Computed values

amorphous SiO2 with 4.1×10¹⁴ OH/cm², reaction O-H* + (O)2Sn(NMe2)2* → (O)3Sn(NMe2)* + HNMe2 (later ligand exchange; following O-H* + Sn(NMe2)4 → O-Sn(NMe2)3* + HNMe2 and then O-H* + O-Sn(NMe2)3* → (O)2Sn(NMe2)2* + HNMe2; the grafted Sn is bonded to two O of the surface), surface cell area 1.45 nm² by r²SCAN+rVV10 (remark: one patch of a glass that a learned potential made) -> zero-point energy correction to the activation energy -0.06 eV
Al(111) with 3.6 Cl/nm² on the terrace, etch step *AlCl + *Cl → AlCl2(g) (the Al is an adatom, and takes Cl from the terrace), surface unit cell of 1.10 nm² by r²SCAN+rVV10 (remark: other bonds change too; the saddle may be that of another motion) -> ZPE correction to the activation energy (from the start of the reaction path) -0.01 eV
otherwise H-covered 4H-SiC(000-1) with bilayer steps, reaction Cl* + H* → HCl(g) (recombinative desorption) at an atom of a step's edge and the lower terrace's nearest (Si-Cl and C-H), 2.62 nm² cell by r²SCAN+rVV10 (remark: the saddle may be that of another motion) -> zero-point energy correction to the activation energy -0.18 eV
clean (0001) surface of Ru, reaction H2O → OH* + H* (dissociative adsorption), surface cell area 1.01 nm² by r²SCAN+rVV10 -> ZPE correction to the activation barrier, relative to the adsorbed state -0.22 eV, change in the transition-state energy on including ZPE, versus separated reactants -0.14 eV, ZPE correction to the adsorption energy of the unreacted adsorbed state 0.08 eV, ZPE(product) − ZPE(separated reactants) -0.06 eV
otherwise clean Si(001)-2×1, reaction SiH2CH3* → SiH2* + CH3* (decomposition of an adsorbed fragment; the group's CH3 moves to a surface Si atom that is bonded to its site, and its Si atom bonds to a surface Si atom that is bonded to its site) at neighbouring atoms of two dimers in one row (Si-SiH2CH3 and Si-H), 2.36 nm² cell by r²SCAN+rVV10 (remark: a bare dimer is flat rather than buckled in some state) -> zero-point energy correction to the activation energy -0.02 eV, difference in zero-point energy between products and reactants (products minus reactants) -0.01 eV
clean 2×1-reconstructed Si(001) surface with one Ge atom at the nearest like surface site to which the reaction site is not bonded, reaction SiH3CH3(g) → SiH2CH3* + H* (dissociative adsorption) at the two atoms of one dimer (bare Si and bare Si), surface cell area 2.36 nm² by r²SCAN+rVV10 -> ZPE correction to the activation barrier, relative to the adsorbed state -0.02 eV, change in the transition-state energy on including ZPE, versus separated reactants 0.01 eV, ZPE correction to the adsorption energy of the unreacted adsorbed state 0.03 eV, ZPE(product) − ZPE(separated reactants) 0.04 eV
Mo(110) with 3.6 I/nm² on the terrace, etch step *MoI3 + *I → MoI4(g) (the Mo is an adatom, and takes I from the terrace), surface unit cell of 1.12 nm² by r²SCAN+rVV10 -> ZPE correction to the activation energy -0.01 eV
bare p(2×2) reconstruction of Ge(100), dimers buckled, reaction MoO2Cl2 → MoO2Cl* + Cl* (dissociative adsorption), surface cell area 1.28 nm² by r²SCAN+rVV10 -> ZPE correction to the activation barrier, relative to the adsorbed state -0.02 eV, change in the transition-state energy on including ZPE, versus separated reactants 0.00 eV, ZPE correction to the adsorption energy of the unreacted adsorbed state 0.03 eV, ZPE(product) − ZPE(separated reactants) 0.01 eV
H-covered InP(001)-2×2, reaction Al(CH3)3(g) + H* → Al(CH3)2* + CH4(g) (exchange with a surface group; the molecule's C atom bonds to the surface group's H atom, and the rest of the molecule stays on the surface) at a surface P atom, one H on each dimer, 1.39 nm² cell by r²SCAN+rVV10 -> ZPE correction to the activation barrier, relative to the adsorbed state -0.05 eV, change in the transition-state energy on including ZPE, versus separated reactants -0.01 eV, ZPE correction to the adsorption energy of the unreacted adsorbed state 0.04 eV, zero-point correction to ΔE_rxn, from the separated reactants to the separated products 0.08 eV
amorphous Si3N4 with F and NH surface densities of 4.3 and 4.3 nm⁻², respectively, etch step (*N)2SiF2 + HF(g) + HF(g) → (*N)SiF3 + *NH + HF(g) (HF breaking the Si-N back bond, with a second HF as the proton's relay; once the site has reacted with 1 HF), site: Si, initial bonds: F 1.58 Å, F 1.58 Å, N 1.72 Å, N 1.74 Å, bond broken: 1.72 Å, cell area: 1.16 nm² by r²SCAN+rVV10 (remark: one patch of a glass that a learned potential made; one site of one small amorphous model; the saddle covers only part of the step; the surface is metastable, as it has a lower form) -> zero-point energy correction to the barrier relative to the adsorbed reactant -0.04 eV, transition-state ZPVE relative to that of the separated reactants 0.11 eV
fluorinated ZnO(10-10) in the wurtzite structure, 11.9×10¹⁴ F/cm², ligand transfer F* + HBr → Br* + HF, which hands Br to a top Zn atom (originally bonded to 4 F and 1 O), surface unit cell of 1.34 nm² by r²SCAN+rVV10 (remark: the saddle covers only a later part of the step; the surface is metastable, as it has a lower form) -> ZPE correction to the activation energy from the adsorbed state 0.06 eV, difference in zero-point vibrational energy between the transition state and the separated reactants 0.11 eV
clean GaAs (110), reaction Al (adatom) + Ga (top layer) → Al (top layer) + Ga (adatom) (an adatom's exchange into the top layer), surface cell area 1.35 nm² by r²SCAN+rVV10 -> zero-point energy correction to the activation energy -0.01 eV, difference in zero-point energy between products and reactants (products minus reactants) 0.01 eV
bare Cu(111), reaction AlMe3 → AlMe2* + Me* (dissociative adsorption), 0.88 nm² cell by r²SCAN+rVV10 -> ZPE correction to the activation barrier, relative to the adsorbed state -0.02 eV, change in the transition-state energy on including ZPE, versus separated reactants 0.00 eV, ZPE correction to the adsorption energy of the unreacted adsorbed state 0.02 eV, ZPE(product) − ZPE(separated reactants) 0.00 eV
β-Ga2O3(010), hydroxylated, terminal OH 5.8 nm⁻², bridging OH 5.8 nm⁻², reaction O-H* + O-Sn(NMe2)3* → (O)2Sn(NMe2)2* + HNMe2 (later ligand exchange; following O-H* + Sn(NMe2)4 → O-Sn(NMe2)3* + HNMe2; the grafted Sn is bonded to one O and one OH of the surface), surface cell area 1.37 nm² by r²SCAN+rVV10 -> ZPE correction to the activation barrier, measured from the start of the path -0.09 eV
H-terminated GaN(0001) apart from the reaction site, reaction NH2* + H* → NH3(g) (recombinative desorption) at two neighbouring top atoms (B-NH2 and Ga-H), H-covered to 0.75 monolayer, 1.05 nm² periodic surface cell by r²SCAN+rVV10 (remark: the reference surface relaxed to a lower form) -> zero-point energy correction to the activation energy -0.04 eV, ZPE contribution to the reaction energy, taken to the separated products -0.02 eV
amorphous-phase HfF4, ligand transfer F* + Hhfac → hfac* + HF, which hands hfac to a top Hf atom (originally bonded to 6 F), surface unit cell of 1.39 nm² by r²SCAN+rVV10 (remark: one site of one small amorphous model; the saddle may be that of another motion) -> ZPE correction to the activation energy from the adsorbed state -0.07 eV, difference in zero-point vibrational energy between the transition state and the separated reactants -0.06 eV
β2(2×4) GaAs (001) slab with an otherwise bare surface, reaction Cl* + H* → HCl(g) (recombinative desorption) at a threefold atom at the trench's edge and the dimer atom that it bears (Ga-Cl and As-H), surface cell area 2.55 nm² by r²SCAN+rVV10 -> zero-point energy correction to the activation energy -0.10 eV, ZPE contribution to the reaction energy, taken to the separated products -0.06 eV
H-covered GaP(001)-2×2, reaction Al(CH3)3(g) + H* → Al(CH3)2* + CH4(g) (exchange with a surface group; the molecule's C atom bonds to the surface group's H atom, and the rest of the molecule stays on the surface) at a surface P atom, one H on each dimer, 1.18 nm² cell by r²SCAN+rVV10 -> ZPE correction to the activation barrier, relative to the adsorbed state -0.05 eV, change in the transition-state energy on including ZPE, versus separated reactants -0.01 eV, ZPE correction to the adsorption energy of the unreacted adsorbed state 0.05 eV, zero-point correction to ΔE_rxn, from the separated reactants to the separated products 0.08 eV
hydroxylated monoclinic HfO2(-111), with 2.3 terminal OH and 2.3 bridging OH per nm², reaction O-H* + RuCp2 → O-Ru(C5H5)* + CpH (first ligand exchange), 1.31 nm² cell by r²SCAN+rVV10 (remark: the reference surface relaxed to a lower form) -> ZPE correction to the activation barrier, relative to the adsorbed state -0.06 eV, change in the transition-state energy on including ZPE, versus separated reactants -0.05 eV, ZPE correction to the adsorption energy of the unreacted adsorbed state 0.01 eV, zero-point correction to ΔE_rxn, from the separated reactants to the separated products -0.07 eV
InN(0001)-2×2, N adatom structure, H-covered, reaction H* + H* → H2(g) (recombinative desorption) at an adatom and the nearest rest atom (N-H and In-H), surface cell area 1.30 nm² by r²SCAN+rVV10 -> zero-point energy correction to the activation energy -0.16 eV
bare rutile TiO2(110), etch step CF4(g) → CF3 (on 1 O and 1 Ti) + F (on 1 Ti) (CF4 breaking its C-F bond), 1.15 nm² cell by r²SCAN+rVV10 (remark: sensitive to the slab's thickness) -> ZPE correction to the activation energy from the adsorbed state -0.04 eV, difference in zero-point vibrational energy between the transition state and the separated reactants -0.02 eV, ZPE correction to the adsorption energy before reaction 0.02 eV, ZPVE correction to ΔE_rxn (product relative to separated reactants) 0.01 eV
adsorbate-free Ir(111), etch step HCl(g) → Cl (on 1 Ir) + H (on 1 Ir) (HCl breaking its H-Cl bond), surface unit cell of 1.02 nm² by r²SCAN+rVV10 -> ZPE correction to the activation energy from the adsorbed state -0.06 eV, difference in zero-point vibrational energy between the transition state and the separated reactants -0.03 eV, ZPE correction to the adsorption energy before reaction 0.03 eV, ZPVE correction to ΔE_rxn (product relative to separated reactants) 0.03 eV
bare hexagonal La2O3(0001), reaction MoO2Cl2 → MoO2Cl* + Cl* (dissociative adsorption), surface cell area 1.20 nm² by r²SCAN+rVV10 (remark: the saddle covers only a later part of the step) -> ZPE correction to the activation barrier, relative to the adsorbed state 0.00 eV, change in the transition-state energy on including ZPE, versus separated reactants 0.05 eV
W(110) with a half-monolayer (2×1) array of O adatoms in 3-fold hollow positions, reaction Hf(NMe2)4 → Hf(NMe2)3* + NMe2* (dissociative adsorption), surface cell area 1.13 nm² by r²SCAN+rVV10 (remark: crowded by its periodic images; the saddle covers only a later part of the step) -> ZPE correction to the activation barrier, measured from the start of the path -0.01 eV, change in the transition-state energy on including ZPE, versus separated reactants 0.02 eV